DFT results

With DFT-LDA, we obtain for the (001) face of HfPtPd<sub>2</sub> in Cmcm (4.6 Å slab) (remark: doubtful: it includes the strain energy of another functional's geometry) a surface energy per unit area of 2.17 J m⁻².

With r2SCAN+D3(BJ)-ATM, we obtain for a neutral Sn vacancy in PdCuSn4 in Fmmm (24-atom cell, from the pure elements) (remark: doubtful) an E<sub>f</sub> of 0.31 eV.

With r2SCAN meta-GGA, we obtain for AgPd2Bi in P4/mmm an atomic volume of 18.4 A^3/atom.

Calculations on Cr substituting for V in Mg2VO4 in Fd-3m (1 in 4) with HSE06 hybrid DFT (remark: doubtful: it includes the strain energy of another functional's geometry) yield a ΔE<sub>sub</sub> of 2.24 eV.

Calculations on MnHfAs<sub>2</sub>O<sub>8</sub> in I-4m2 with r2SCAN meta-GGA (remark: not the ground state) yield a maximum spin magnetic moment on a single atom of 4.440 Bohr magnetons.

Calculations on a neutral P-site vacancy (V<sub>P</sub>) (next to 1 Al and 3 In) in In<sub>3</sub>Al<sub>2</sub>P<sub>3</sub>Sb<sub>2</sub> in Cm (30 atoms per supercell) with r2SCAN meta-GGA yield a mean outward displacement of first-shell atoms from the defect site of -0.262 Å and a maximum atomic displacement in the host lattice of 0.357 Å.

With r2SCAN meta-GGA, we obtain for the (010) face of ScTi<sub>2</sub>N<sub>2</sub> in Immm (6.2 Å slab) an electron work function of 3.09 eV.

Calculations on Ta<sub>5</sub>W<sub>3</sub> in Im-3m with DFT (PBEsol) yield an atomic volume of 16.8 A^3/atom.